r²SCAN run on TiTaCoAl5 in P4/mmm finished: DOS within ~0.2 eV of EF = 0.486 states/eV per atom
PBE run on tantalum oxide (TaO2), two-dimensional (2D) nanosheet finished: DOS within ~0.2 eV of EF = 0.881 states/eV per atom
TPSS run on BaAs2 in P6/mmm finished: DOS within ~0.2 eV of EF = 0.480 states/eV per atom
PBEsol run on Mn3Pd in P-6m2 (remark: doubtful) finished: DOS within ~0.2 eV of EF = 1.336 states/eV per atom, mean carrier speed at the Fermi energy = 2.434 10⁵ m/s, spin polarisation in the vicinity of the Fermi level = 7.45 %, largest on-site spin moment = 0.960 Bohr magnetons
WC run on Ta2W2CN3 in Imm2, +2.4% uniaxial strain along [100] finished: DOS within ~0.2 eV of EF = 0.254 states/eV per atom
r²SCAN run on bismuth iron oxide (BiFeO3) in R3c, +1% equibiaxial strain in (10-10) finished: DOS within ~0.2 eV of EF = 0.368 states/eV per atom, spin polarisation in the vicinity of the Fermi level = -44.20 %, largest on-site spin moment = 3.453 Bohr magnetons [experiment: unstrained BiFeO3 (R3c): ordered moment 3.75 μB (for Fe)]
SCAN run on ZnTiO3 in Pm-3m (remark: doubtful) finished: DOS within ~0.2 eV of EF = 0.038 states/eV per atom
r2SCAN+rVV10 run on cobalt silver indium antimonide (CoAgInSb) in Pmn21, constrained to the CoAgAlSb lattice finished: DOS within ~0.2 eV of EF = 0.493 states/eV per atom
PW91 run on intermetallic TiVZn6 in P4/mmm, +1% [110] uniaxial strain finished: DOS within ~0.2 eV of EF = 0.661 states/eV per atom
r²SCAN run on Nb2TiVSi4 in Pmm2, +2.4% uniaxial strain along [100] finished: DOS within ~0.2 eV of EF = 0.486 states/eV per atom
PBE+rVV10L run on AsBrRe in P-6m2 finished: DOS within ~0.2 eV of EF = 1.014 states/eV per atom
LDA run on intermetallic MnFe3 in P4/mmm, -2% equibiaxial strain in (110) finished: DOS within ~0.2 eV of EF = 1.284 states/eV per atom, mean carrier speed at the Fermi energy = 2.371 10⁵ m/s, spin polarisation in the vicinity of the Fermi level = 45.81 %, largest on-site spin moment = 2.067 Bohr magnetons
rev-vdW-DF2 run on intermetallic Cd3In in Pm-3m finished: DOS within ~0.2 eV of EF = 0.362 states/eV per atom, mean carrier speed at the Fermi energy = 13.77 10⁵ m/s
LDA run on intermetallic CaCdSn in P-62m, +3.38% [11-20]/[1-100] shear strain (remark: doubtful) finished: DOS within ~0.2 eV of EF = 0.129 states/eV per atom
PBEsol run on MoS2Se2Ta, two-dimensional (2D) nanosheet, both in-plane lattice constants changed by +2% finished: DOS within ~0.2 eV of EF = 0.380 states/eV per atom, E_strain = 10.55 meV atom⁻¹, average in-plane stress (tensile positive) = 2.714 N/m
PBEsol run on C3Ge2PbSi4 in P3m1, constrained to the SnSi4C3Ge2 lattice finished: DOS within ~0.2 eV of EF = 0.199 states/eV per atom
r²SCAN run on RuO2 in P42/mnm, +1.2% biaxial strain in the (001) plane finished: DOS within ~0.2 eV of EF = 0.522 states/eV per atom
PBEsol run on CrNb2CN2 in Immm, +3.6% biaxial strain in the (001) plane finished: DOS within ~0.2 eV of EF = 0.552 states/eV per atom, spin polarisation in the vicinity of the Fermi level = 18.45 %, largest on-site spin moment = 1.952 Bohr magnetons, E_strain = 44.85 meV atom⁻¹, average of the two in-plane principal stresses (tension taken as positive) = 18.99 GPa
PBEsol run on lanthanum yttrium vanadium oxide (LaYV2O6) in P-3m1 finished: DOS within ~0.2 eV of EF = 0.450 states/eV per atom, spin polarisation in the vicinity of the Fermi level = 63.41 %, largest on-site spin moment = 1.279 Bohr magnetons
PBEsol run on CSiSnZr in Pmm2 finished: DOS within ~0.2 eV of EF = 0.656 states/eV per atom, mean carrier speed at the Fermi energy = 3.467 10⁵ m/s
SCAN run on L10 CuNi (remark: doubtful) finished: DOS within ~0.2 eV of EF = 1.028 states/eV per atom
PBE run on yttrium iron aluminum oxide (Y2FeAlO6) in Fm-3m finished: DOS within ~0.2 eV of EF = 0.397 states/eV per atom, spin polarisation in the vicinity of the Fermi level = -100 %, largest on-site spin moment = 0.812 Bohr magnetons
PBE run on InAlNSb in P3m1, +1% uniaxial strain along [0001] finished: DOS within ~0.2 eV of EF = 0.233 states/eV per atom, E_strain = 0.765 meV atom⁻¹, σ (uniaxial, tension positive) = 1.093 GPa
r²SCAN run on Ti3CoPd2Ge3 in Amm2, -1% uniaxial strain along [001] finished: DOS within ~0.2 eV of EF = 0.705 states/eV per atom, E_strain = 0.785 meV atom⁻¹, σ (uniaxial, tension positive) = -1.642 GPa